DFT results

## amorphous-phase InGaZnO4, Ga atom (bonded to 4 O; 3.55 Å from the defect) at an O vacancy holding one H (charge +1; as H on metal; the missing O was bonded to 2 In, 1 Ga and 1 Zn; nearest metals Ga at 1.7 Å, In at 2.4 Å, Zn at 2.6 Å, In at 2.8 Å and Zn at 3.2 Å)
r²SCAN results
remark: such values missed their lab check; a learned potential made the glass
⁷¹Ga NMR quadrupolar coupling parameter C_Q: 12.7 MHz
EFG asymmetry parameter η: 0.23